Computed values

- CH₃CHOH adsorbed on Ru(0001) precovered with 1.3 hfac per nm², 1.59 nm² cell, hfac: hexafluoroacetylacetonate: rev-vdW-DF2 (remark: this method missed its lab check on clean surfaces; the clean surface's cell may differ in width) adsorption energy difference from the bare surface (positive if weaker) -0.23 eV
- Mo(N(CH₃)₂)4 adsorbed on the (321) face of molybdenum precovered with 16.2 boron atoms per square nanometre, 1.67 nm² cell: optB88-vdW//rev-vdW-DF2 (remark: the same calculation in rev-vdW-DF2 missed its lab check on clean surfaces; includes a transfer of charge that depends on the cell, and is probably overstated; an adsorbed state may be short-lived; the clean surface was searched harder than the layer; it binds differently on the clean surface) adsorption energy difference from the bare surface (positive if weaker) 2.56 eV
- Ir(CH₂CHCH₂)₃ on NH/Ir(111) at a precoverage of 3.7 NH/nm², 1.61 nm² cell: rev-vdW-DF2 (remark: this method missed its lab check on clean surfaces; the layer rearranges into a lower form than its reference; the search may have missed a lower arrangement of the layer; it binds differently on the clean surface) adsorption energy difference from the bare surface (positive if weaker) 0.61 eV